Calculated properties

half-Heusler SnPtTi | r2SCAN+rVV10 | formation enthalpy: -0.93 eV per atom
CaMgTeSe (R3m) | r2SCAN+rVV10 | formation enthalpy: -1.64 eV per atom
InNi$_4$Ca (#216) | r²SCAN | formation enthalpy: -0.17 eV per atom
Hf$_2$CaLi$_2$N$_4$ (#166) | r²SCAN | formation enthalpy: -1.57 eV per atom
Pd$_3$Se$_8$ (#148) | r²SCAN | formation enthalpy: -0.23 eV per atom
FeV3N4 (Cm) | r²SCAN | formation enthalpy: -0.94 eV per atom
Pd$_5$LaRb$_2$As$_2$ (#139) | r²SCAN | formation enthalpy: -0.52 eV per atom
Sr$_2$Ge$_5$N$_8$ (#31) | PBEsol | formation enthalpy: -0.46 eV per atom
Ga$_3$Rh$_{10}$Ti$_7$ (#12) | r²SCAN | formation enthalpy: -0.88 eV per atom
CaSrBaONF (#62) | HSE06 | formation enthalpy: -2.16 eV per atom
Mo$_3$InO$_6$ (#2) | r²SCAN | formation enthalpy: -1.79 eV per atom
V$_3$CuO$_9$ (#15) | r²SCAN | formation enthalpy: -2.07 eV per atom
ZrMg$_2$Ca$_2$Si$_3$O$_{12}$ (#142) | r²SCAN | formation enthalpy: -3.26 eV per atom
Nb$_2$La$_5$O$_{12}$ (#12) | r²SCAN | formation enthalpy: -3.52 eV per atom
ZrPtSn (F-43m) | r²SCAN | formation enthalpy: -1.15 eV per atom
InMg$_6$LiTe$_8$ (#44) | r2SCAN+rVV10 | formation enthalpy: -0.94 eV per atom
Pd7Bi8 (P-3m1) | r2SCAN+rVV10 | formation enthalpy: -0.27 eV per atom
SnCu$_{12}$Ca$_3$O$_{16}$ (#12) | HSE06 | formation enthalpy: -1.11 eV per atom
FeAg$_2$O$_4$ (#227) | r²SCAN | formation enthalpy: -0.63 eV per atom
Ag2Mn(CO3)2 (R-3) | r2SCAN+U+rVV10 | formation enthalpy: -1.30 eV per atom
Hf$_2$GeB$_2$ (#187) | r²SCAN | formation enthalpy: -0.85 eV per atom
Mn$_2$La$_2$BaO$_7$ (#139) | r²SCAN | formation enthalpy: -3.00 eV per atom
Na6BaHf2Ti6O20 (R-3) | r2SCAN+U | formation enthalpy: -3.05 eV per atom
TiCs$_2$Se$_3$ (#12) | r2SCAN+rVV10 | formation enthalpy: -1.49 eV per atom
Pt$_5$Ni$_6$ (#1) | r²SCAN | formation enthalpy: -0.09 eV per atom
Ir$_4$LaCsGe$_2$Si$_2$ (#99) | r²SCAN | formation enthalpy: -0.70 eV per atom
CuGa2Ge4O12 (C2) | r2SCAN+U+rVV10 | formation enthalpy: -1.79 eV per atom
lanthanum lutetium oxide (#73) | HSE06 | formation enthalpy: -3.56 eV per atom
BeAl2O4 (P-3m1) | r²SCAN | formation enthalpy: -3.17 eV per atom; vs expt.: BeAl2O4 (orthorhombic, Pnma): formation enthalpy -2301.2 kJ/mol (298 K)
ZrAs$_3$ (#11), NSP calculation | r2SCAN+D4 | formation enthalpy: -0.68 eV per atom
TaAgRb$_2$O$_4$ (#123) | r²SCAN | formation enthalpy: -2.11 eV per atom
CoBa$_2$SbO$_6$ (#38) | r2SCAN+U | formation enthalpy: -2.24 eV per atom